First-principles data

Y3NiAl4 [#229] by LAK (remark: doubtful: it includes the strain energy of another functional's geometry) → enthalpy of mixing ΔH_mix from the Pm-3m end members YAl and NiAl 321.0 meV per atom
YNiAl2 [#123] by BEEF-vdW (remark: doubtful: the cell and its end members may not have kept one structure) → enthalpy of mixing ΔH_mix from the Pm-3m end members YAl and NiAl 210.1 meV per atom